Simulation summary

At the r²SCAN level, TaMo2B4 [Immm] shows a mean atomic volume of 10 Å³ per atom.
According to r²SCAN, Zn5CuSr6 [Cmmm] has a mean atomic volume of 29 Å³ per atom.
According to r²SCAN+rVV10, TiAg3TlTe4 [P-43m] has a mean atomic volume of 33 Å³ per atom.
According to r²SCAN+U+rVV10, MoTlCsBr6 [P-31c] has a mean atomic volume of 40 Å³ per atom.
According to r²SCAN+U, Ag2MnO6P [C2/m] has a mean atomic volume of 12 Å³ per atom.
At the r²SCAN level, ScYP2 [R-3m] shows a mean atomic volume of 21 Å³ per atom.
At the r²SCAN+rVV10 level, GdEuLiTe3 [C2/m] shows a mean atomic volume of 31 Å³ per atom.
According to r²SCAN, ZnCu3Sr2Ge4 [P-4m2] has a mean atomic volume of 19 Å³ per atom.
At the r²SCAN level, NiCr4 [Fmmm] shows a mean atomic volume of 12 Å³ per atom.
According to r²SCAN, Ga2ScGe [P4/mmm] has a mean atomic volume of 17 Å³ per atom.
At the r²SCAN level, Mg2CrGa3 [Cmcm] shows a mean atomic volume of 17 Å³ per atom.
According to r²SCAN, Ni5BaAs2 [Immm] has a mean atomic volume of 16 Å³ per atom.
At the r²SCAN level, Ru2PtO6 [P-3m1] shows a mean atomic volume of 11 Å³ per atom.
At the r²SCAN+rVV10 level, LaAg2TlCl6 [R3] shows a mean atomic volume of 28 Å³ per atom.
According to r²SCAN+rVV10, CaAsSe3 [P2_1/c] has a mean atomic volume of 26 Å³ per atom.
According to r²SCAN, MgZr4C2Bi [P-6m2] has a mean atomic volume of 19 Å³ per atom.